A Va_{O}-Li_{Mg} pair in MgO (lowest-energy configuration for each charge state) was studied in DD-r2SCAN (remark: not checked against measurements), where its lowest principal value of the elastic dipole (positive if it expands the crystal) (charge -1, Fermi level at the valence band top) equals 2.5 eV, its middle principal value of the elastic dipole (positive if it expands the crystal) (charge -1, Fermi level at the valence band top) equals 2.7 eV and its highest principal value of the elastic dipole (positive if it expands the crystal) (charge -1, Fermi level at the valence band top) equals 2.7 eV.
A Sn_{Hf} center in monoclinic HfO₂ (lowest-energy configuration for each charge state) was studied in HSEsol (remark: the supercell may bias an open shell's anisotropy; not checked against measurements), where its lowest principal value of the elastic dipole (positive if it expands the crystal) (charge +1, Fermi level at the valence band top) equals -2.0 eV, its middle principal value of the elastic dipole (positive if it expands the crystal) (charge +1, Fermi level at the valence band top) equals 1.3 eV and its highest principal value of the elastic dipole (positive if it expands the crystal) (charge +1, Fermi level at the valence band top) equals 2.3 eV.
A Caᵢ center in 4H-CSi (P6₃mc) (most stable configuration on the diffusion path) was studied in GGA-PBEsol (remark: a rival form or path lies close; not checked against measurements), where its lowest principal value of the elastic dipole (positive if it expands the crystal) (charge +2, Fermi level at the valence band top) equals 17.3 eV, its middle principal value of the elastic dipole (positive if it expands the crystal) (charge +2, Fermi level at the valence band top) equals 31.3 eV and its highest principal value of the elastic dipole (positive if it expands the crystal) (charge +2, Fermi level at the valence band top) equals 31.3 eV.
Within HSE, a Mo_{Al} center in α-Al₂O₃ (lowest-energy configuration for each charge state) (remark: the supercell may bias an open shell's anisotropy; not checked against measurements) is found to have a lowest principal value of the elastic dipole (positive if it expands the crystal) (charge -1, Fermi level at the valence band top) of 8.8 eV, a middle principal value of the elastic dipole (positive if it expands the crystal) (charge -1, Fermi level at the valence band top) of 22.3 eV and a highest principal value of the elastic dipole (positive if it expands the crystal) (charge -1, Fermi level at the valence band top) of 22.3 eV.
Within HSE, a Zr_{Al} center in AlN (lowest-energy configuration for each charge state) (remark: not checked against measurements) is found to have a lowest principal value of the elastic dipole (positive if it expands the crystal) (charge 0) of 7.6 eV, a middle principal value of the elastic dipole (positive if it expands the crystal) (charge 0) of 13.8 eV and a highest principal value of the elastic dipole (positive if it expands the crystal) (charge 0) of 17.2 eV.
Within GGA-PBEsol, a N_{Si} center in orthorhombic NiSi (Pnma) (remark: not checked against measurements) is found to have a lowest principal value of the elastic dipole (positive if it expands the crystal) of -8.4 eV, a middle principal value of the elastic dipole (positive if it expands the crystal) of -7.3 eV and a highest principal value of the elastic dipole (positive if it expands the crystal) of -1.5 eV.
A Rhᵢ center in β-N₄Si₃ (lowest-energy configuration for each charge state) was studied in r²SCAN (remark: not checked against measurements), where its lowest principal value of the elastic dipole (positive if it expands the crystal) (charge -1, Fermi level at the valence band top) equals -0.4 eV, its middle principal value of the elastic dipole (positive if it expands the crystal) (charge -1, Fermi level at the valence band top) equals 1.8 eV and its highest principal value of the elastic dipole (positive if it expands the crystal) (charge -1, Fermi level at the valence band top) equals 13.5 eV.
N on Ga's site in wurtzite GaN (P63mc) (in its lowest form at each charge) was studied in DD-r2SCAN (remark: not checked against measurements), where its lowest principal value of the elastic dipole (positive if it expands the crystal) (charge +2, Fermi level at the valence band top) equals -9.4 eV, its middle principal value of the elastic dipole (positive if it expands the crystal) (charge +2, Fermi level at the valence band top) equals -3.7 eV and its highest principal value of the elastic dipole (positive if it expands the crystal) (charge +2, Fermi level at the valence band top) equals 12.9 eV.
A Va_{Al}-Ag_{Al} pair in Al (most stable configuration on the diffusion path) was studied in r²SCAN (remark: the same calculation in PBEsol missed its lab check), where its lowest principal value of the elastic dipole (positive if it expands the crystal) equals -2.0 eV, its middle principal value of the elastic dipole (positive if it expands the crystal) equals -1.6 eV and its highest principal value of the elastic dipole (positive if it expands the crystal) equals -1.4 eV.
A F_{C} center in C (Fd3̄m) (lowest-energy configuration for each charge state) was studied in HSE, where its lowest principal value of the elastic dipole (positive if it expands the crystal) (charge +1, Fermi level at the valence band top) equals 14.8 eV, its middle principal value of the elastic dipole (positive if it expands the crystal) (charge +1, Fermi level at the valence band top) equals 17.4 eV and its highest principal value of the elastic dipole (positive if it expands the crystal) (charge +1, Fermi level at the valence band top) equals 22.1 eV.
Within DD-r2SCAN, a Co_{Zr} center in monoclinic O₂Zr (P2₁/c) (lowest-energy configuration for each charge state) (remark: the supercell may bias an open shell's anisotropy; not checked against measurements) is found to have a lowest principal value of the elastic dipole (positive if it expands the crystal) (charge 0) of -7.8 eV, a middle principal value of the elastic dipole (positive if it expands the crystal) (charge 0) of -3.3 eV and a highest principal value of the elastic dipole (positive if it expands the crystal) (charge 0) of 2.2 eV.
A vacancy of O in InGaZnO4 (P2/m) (with its cations ordered, in its lowest form at each charge) was studied in r²SCAN (remark: not checked against measurements), where its lowest principal value of the elastic dipole (positive if it expands the crystal) (charge 0) equals -8.6 eV, its middle principal value of the elastic dipole (positive if it expands the crystal) (charge 0) equals -8.5 eV and its highest principal value of the elastic dipole (positive if it expands the crystal) (charge 0) equals -2.2 eV.
A Hᵢ center in TeZn (most stable configuration on the diffusion path) was studied in HSE (remark: a rival form or path lies close; not checked against measurements), where its lowest principal value of the elastic dipole (positive if it expands the crystal) (charge +1, Fermi level at the valence band top) equals 5.0 eV, its middle principal value of the elastic dipole (positive if it expands the crystal) (charge +1, Fermi level at the valence band top) equals 5.0 eV and its highest principal value of the elastic dipole (positive if it expands the crystal) (charge +1, Fermi level at the valence band top) equals 7.1 eV.
Mn on Cu's site in θ-CuAl2 (I4/mcm) was studied in GGA-PBEsol (remark: not checked against measurements), where its lowest principal value of the elastic dipole (positive if it expands the crystal) equals -2.6 eV, its middle principal value of the elastic dipole (positive if it expands the crystal) equals 0.3 eV and its highest principal value of the elastic dipole (positive if it expands the crystal) equals 0.3 eV.
A N_{O} center in beta-Ga₂O₃ (lowest-energy configuration for each charge state) was studied in DD-r2SCAN (remark: not checked against measurements), where its lowest principal value of the elastic dipole (positive if it expands the crystal) (charge -1, Fermi level at the valence band top) equals 3.2 eV, its middle principal value of the elastic dipole (positive if it expands the crystal) (charge -1, Fermi level at the valence band top) equals 4.6 eV and its highest principal value of the elastic dipole (positive if it expands the crystal) (charge -1, Fermi level at the valence band top) equals 5.5 eV.
A Co_{Ge} center in Ge (lowest-energy configuration for each charge state) was studied in r²SCAN, where its lowest principal value of the elastic dipole (positive if it expands the crystal) (charge -1, Fermi level at the valence band top) equals -6.5 eV, its middle principal value of the elastic dipole (positive if it expands the crystal) (charge -1, Fermi level at the valence band top) equals -0.7 eV and its highest principal value of the elastic dipole (positive if it expands the crystal) (charge -1, Fermi level at the valence band top) equals -0.7 eV.